| crystal | symmetry | system | functional | distance between Na and its closest neighboring atom at the core, charge +1 [Å] | Loewdin partial charge of the sodium atom at the dislocation core, for overall defect charge +1 [e] | lowest-energy site to core center distance (q = +1) [Å] | percentage excess in Voronoi volume, in the pristine core, at its preferred site in charge state +1 [%] |
|---|---|---|---|---|---|---|---|
| ZnSe | F-43m | Na on Zn's site at the Se core of the 30° Shockley partial, Burgers vector 1/6⟨112⟩, line along ⟨110⟩, glide plane (111), lowest core structure found, one defect per 16.0 Å of line | r2SCAN | 2.69 | 0.63 | 0.4 | -2.2 |